We ran r2SCAN+rVV10 on tetragonal CsYTe4 in P4/nbm, tetragonal and found that its density ρ is 5.48 g cm⁻³, its ΔE vs. competing phases is -11 meV/atom and its E_coh is 3.64 eV/atom.